Simulation summary

## beta-Ta (P42/mnm), (001) surface
r²SCAN results
surface energy per unit area: 2.76 J m⁻²
experimental value: Ta (bcc, Im-3m): mean surface energy 2.8 J/m²

## Li2Ti3Pd2AuIn3 (I-4m2), (100) surface
r²SCAN results
surface energy per unit area: 1.59 J m⁻²

## rutile GeO2 (P42/mnm), (210) surface
r²SCAN results
surface energy per unit area: 1.42 J m⁻²

## stannite-type HgCu<sub>2</sub>SiTe<sub>4</sub>, (102) face
r²SCAN+rVV10 results
surface energy per unit area: 0.48 J m⁻²